N dangling bond (backed by two Si) with Se in place of the N near the interface of Si₃N₄ on the polar faces of GaN, GaN(0001)/a-Si₃N₄, Ga face, interface 1, distance 5.4 Å into a-Si₃N₄ by HSE06 (remark: one site in one model; a metastable level; the defect moves or rebonds away from this site; this method missed its lab check) => transition level above valence band of GaN (+2/+1) 2.04 eV
Ga vacancy near the interface of SiO₂ on the polar faces of GaN, GaN (0001) Ga-face against SiO₂, interface 1, 6.0 Å into GaN, site bonded to 4 N by HSE06 (remark: one site in one model; a metastable level; the defect moves or rebonds away from this site; not converged with the cell's size; an unsure charge correction; this method missed its lab check) => transition level above valence band of GaN (+3/+2) 1.22 eV, transition level below conduction band of GaN (+3/+2) 1.99 eV, transition level above valence band of amorphous SiO2 (+3/+2) 2.24 eV, transition level below conduction band of amorphous SiO2 (+3/+2) 5.23 eV
Si on Ga's site near the interface of Al2O3 on GaN(0001), 0.9 Å into the GaN from interface 1, the Ga face, (0001), of GaN against Al2O3 by HSE06 (remark: one site in one model; one charge is only metastable; this method missed its lab check) => transition level above valence band of GaN (+1/-1) 4.00 eV